## disordered RuO2 layer on Ru(0001), with 3.8 OH per nm² (a model of ruthenium's native oxide), reaction [C5H7O2]* + Ru(tmm)(CO)3 → [C5H7O2]Ru(tmm)(CO)2* + CO (Ru(tmm)(CO)3 = tricarbonyl(trimethylenemethane)ruthenium) at a full inhibitor layer of acetylacetone (enol) (bound by Hacac + OH* → C5H7O2* + H2O; 2.5 per nm²), 1.57 nm² cell
r2SCAN+rVV10 results
remark: one patch of a glass that a learned potential made
d(Ru–O) of the reacting pair at the TS: 2.77 angstrom
d(Ru–C) of the reacting pair at the TS: 2.72 angstrom

## clean TiN(100) surface, reaction [CH3O3S]* + Ru(tmm)(CO)3 → [CH3O3S]Ru(tmm)(CO)2* + CO (Ru(tmm)(CO)3 = tricarbonyl(trimethylenemethane)ruthenium) at a full inhibitor layer of methanesulfonic acid (bound by MeSO3H → CH3SO3* + ½ H2; 5.6 per nm²), 1.78 nm² of surface per supercell
r2SCAN+rVV10 results
d(Ru–O) of the reacting pair at the TS: 3.14 angstrom
d(Ru–C) of the reacting pair at the TS: 3.06 angstrom

## clean ruthenium (0001) surface, reaction [C7H5O2]* + Ru(tmm)(CO)3 → [C7H5O2]Ru(tmm)(CO)2* + CO (Ru(tmm)(CO)3 = tricarbonyl(trimethylenemethane)ruthenium) at a full inhibitor layer of benzoic acid (bound by PhCOOH → C7H5O2* + ½ H2; 1.9 per nm²), 1.57 nm² of surface per supercell
r2SCAN+rVV10 results
remark: an unconfirmed saddle
d(Ru–O) of the reacting pair at the TS: 3.04 angstrom
d(Ru–C) of the reacting pair at the TS: 2.94 angstrom

## clean copper (111) surface, reaction RuO4 → RuO3* + O* at a full inhibitor layer of 1-octanethiol (bound by OctSH → C8H17S* + ½ H2; 6.1 per nm²), less one molecule per cell,, 1.48 nm² of surface per supercell
r2SCAN+rVV10 results
remark: an unconfirmed saddle; its electronic state is in doubt
d(Ru–O) of the reacting pair at the TS: 2.44 angstrom
d(Ru–Cu) of the reacting pair at the TS: 3.27 angstrom
d(O–Cu) of the reacting pair at the TS: 1.98 angstrom

## methylated amorphous SiO2 with 2.8 × 10¹⁴ Si-CH3/cm² and 1.4 × 10¹⁴ OH/cm² (SiOCH model), reaction Ru(tmm)(CO)3 → Ru(tmm)(CO)2* + CO (Ru(tmm)(CO)3 = tricarbonyl(trimethylenemethane)ruthenium) at a full inhibitor layer of (3-aminopropyl)triethoxysilane (bound by APTES + H* → SiC7H18NO2* + C2H6O; 0.7 per nm²), 1.45 nm² of surface per supercell
r2SCAN+rVV10 results
remark: one patch of a glass that a learned potential made; the slab may have a lower form
d(Ru–O) of the reacting pair at the TS: 2.91 angstrom
d(Ru–C) of the reacting pair at the TS: 3.05 angstrom

## bare Pt(111), reaction [C4H10O3P]* + Ru(tmm)(CO)3 → [C4H10O3P]Ru(tmm)(CO)2* + CO (Ru(tmm)(CO)3 = tricarbonyl(trimethylenemethane)ruthenium) at a full inhibitor layer of butylphosphonic acid (bound by BuPO3H2 → PC4H10O3* + ½ H2; 4.8 per nm²), 1.67 nm² cell
r2SCAN+rVV10 results
remark: an unconfirmed saddle
d(Ru–O) of the reacting pair at the TS: 2.54 angstrom
d(Ru–C) of the reacting pair at the TS: 2.69 angstrom